formula  symmetry  system  functional  remark  result
ordered PbS0.25Se0.75  P4/mmm, tetragonal  -4.5% axial strain along [001] at fixed cross-section  GFN1-xTB (tight binding)  -  strain energy 53.36 meV/atom; stress along the uniaxial loading direction (positive for tension) -16.20 GPa
ordered Zr0.25Ti0.75O2  C222, orthorhombic  biaxially strained by -2.4% in the (100) plane  GGA-PBEsol  -  strain energy 9.320 meV/atom; half-trace of the in-plane stress tensor (compression negative) -4.981 GPa
Sn  Fm-3m, cubic  uniaxial strain ε = +2.4% along [111]  PET-MAD-S 1.6 (machine-learned potential)  -  strain energy 1.387 meV/atom; stress along the uniaxial loading direction (positive for tension) 0.748 GPa
ordered Ba0.5Sr0.5Hf0.5Ti0.5O3  Pmmm, orthorhombic  biaxially strained by -1% in the (100) plane  r²SCAN  -  strain energy 3.319 meV/atom; half-trace of the in-plane stress tensor (compression negative) -4.092 GPa
NaTi2O3  P-3m1  -2.4% uniaxial strain along [11-20]  MACE-MPA-0 (machine-learned potential)  -  strain energy 2.517 meV/atom; stress along the uniaxial loading direction (positive for tension) -3.150 GPa
Ni4FeMn3  P4/mmm, tetragonal  biaxially strained by -2% in the (001) plane  PET-OMat-S (machine-learned potential)  -  strain energy 2.223 meV/atom; half-trace of the in-plane stress tensor (compression negative) -1.421 GPa
ordered In0.5Ga0.5S  P-6m2, hexagonal  biaxially strained by +1.5% in the (0001) plane  PET-OMat-S+D3(BJ) (machine-learned potential)  -  strain energy 3.371 meV/atom; half-trace of the in-plane stress tensor (compression negative) 1.533 GPa
ZrCo6Ge6  P6/mmm  +3% biaxial strain in the (0001) plane, other dimensions held  PET-MAD-S 1.6 (machine-learned potential)  -  strain energy 24.61 meV/atom; half-trace of the in-plane stress tensor (compression negative) 9.517 GPa
Ag2InSn  P4/mmm  +3% biaxial strain in the (001) plane, other dimensions held  PET-MAD-S 1.6 (machine-learned potential)  -  strain energy 14.92 meV/atom; half-trace of the in-plane stress tensor (compression negative) 3.508 GPa
ordered In0.5Ga0.5Sb0.75P0.25  R3m, rhombohedral  uniaxial strain ε = +3% along [11-20]  LDA  doubtful: it includes the strain energy of another functional's geometry  strain energy 10.52 meV/atom
InLiBr2I2  P2/m, monoclinic  biaxially strained by +2% in the (100) plane  PBE+D3(BJ)  -  strain energy 3.172 meV/atom; half-trace of the in-plane stress tensor (compression negative) 0.859 GPa
Ga2In4P3Sb3  Cm, monoclinic  biaxially strained by +1.6% in the (001) plane  LDA  -  strain energy 4.140 meV/atom; half-trace of the in-plane stress tensor (compression negative) 1.500 GPa
InSbTe3  -  2D form, +2% uniaxial strain along the shortest lattice vector  GGA-PBE  -  strain energy 0.683 meV/atom; 2D uniaxial stress σ (positive in tension) 0.469 N/m
AgYCs2F6  Fm-3m, cubic  biaxially strained by +1.5% in the (110) plane  PET-MAD-S 1.6 (machine-learned potential)  -  strain energy 1.495 meV/atom; half-trace of the in-plane stress tensor (compression negative) 0.805 GPa
GeSi2N4  Cc, monoclinic  biaxially strained by -2.25% in the (001) plane, cell otherwise fixed  GFN1-xTB (tight binding)  -  strain energy 15.85 meV/atom; half-trace of the in-plane stress tensor (compression negative) -10.90 GPa
BiInCs2Cl6  P4/mmm, tetragonal  [110]–[001] shear strain: +3%  PET-OMAD-S (machine-learned potential)  -  strain energy -0.288 meV/atom; shear stress τ 0.005 GPa
PtNiAgCu5  Pmm2  -0.75% uniaxial strain along [001]  SevenNet-0 (machine-learned potential)  -  strain energy 0.185 meV/atom; stress along the uniaxial loading direction (positive for tension) -0.601 GPa
Sn2GeSi  P3m1  +0.75% biaxial strain in the (0001) plane  GFN1-xTB (tight binding)  -  strain energy 1.008 meV/atom; half-trace of the in-plane stress tensor (compression negative) 0.788 GPa
Zr3Sc  Pm-3m  +3.38% shear strain between [110] and [001]  GGA-PBEsol  doubtful: it includes the strain energy of another functional's geometry  strain energy 3.533 meV/atom
Si2CGe  P-4m2, tetragonal  uniaxial strain ε = -1% along [110]  GGA-PBEsol  -  strain energy 0.862 meV/atom; stress along the uniaxial loading direction (positive for tension) -1.520 GPa
wurtzite BAs  P6_3mc, hexagonal  biaxially strained by +2% in the (0001) plane  WC  -  strain energy 11.91 meV/atom; half-trace of the in-plane stress tensor (compression negative) 7.105 GPa
ordered In0.5Ga0.5P0.5Sb0.5  Pmm2, orthorhombic  biaxially strained by -1% in the (001) plane  GGA-PBEsol  -  strain energy 1.550 meV/atom; half-trace of the in-plane stress tensor (compression negative) -0.892 GPa
ordered In0.6Ga0.4P0.6As0.4  Imm2, orthorhombic  biaxially strained by -0.5% in the (001) plane  SevenNet-l3i5 (machine-learned potential)  -  strain energy 0.401 meV/atom; half-trace of the in-plane stress tensor (compression negative) -0.506 GPa
ordered Ge2.5Si1.5C  R3m, rhombohedral  biaxially strained by -1.5% in the (0001) plane  GGA-PBEsol  doubtful  strain energy 3.774 meV/atom
LaYO3  P3m1  +1% biaxial strain in the (0001) plane  GGA-PBEsol  -  strain energy 2.213 meV/atom; half-trace of the in-plane stress tensor (compression negative) 2.526 GPa
Pb2SnSeTe2  P-3m1, trigonal  uniaxial strain ε = -1.2% along [11-20]  SevenNet-0 (machine-learned potential)  -  strain energy 0.605 meV/atom; stress along the uniaxial loading direction (positive for tension) -0.451 GPa
ordered WS1.75Se0.25  Pm, monoclinic  biaxially strained by -1.6% in the (001) plane  PBE+D3(BJ)  -  strain energy 8.803 meV/atom; half-trace of the in-plane stress tensor (compression negative) -4.980 GPa
wurtzite GaP  -  +2.4% axial strain along [11-20] at fixed cross-section  GGA-PBE  -  strain energy 5.394 meV/atom; stress along the uniaxial loading direction (positive for tension) 3.374 GPa
Ga3AlN4  P-43m  +1% uniaxial strain along [111]  PET-OMAD-S (machine-learned potential)  -  strain energy 1.153 meV/atom; stress along the uniaxial loading direction (positive for tension) 3.378 GPa
ordered GaSb0.5As0.5  P3m1, trigonal  biaxially strained by +3% in the (0001) plane, cell otherwise fixed  PET-MAD-S 1.6 (machine-learned potential)  -  strain energy 18.79 meV/atom; half-trace of the in-plane stress tensor (compression negative) 3.664 GPa
ordered SrCuSi0.5Ge0.5  Pmm2, orthorhombic  biaxially strained by +1% in the (001) plane  PET-MAD-S 1.6 (machine-learned potential)  -  strain energy 1.312 meV/atom; half-trace of the in-plane stress tensor (compression negative) 0.905 GPa
BiSb  P2/m, monoclinic  [001]–[010] shear strain: +4.5%  LDA  -  strain energy 3.363 meV/atom; shear stress τ 0.693 GPa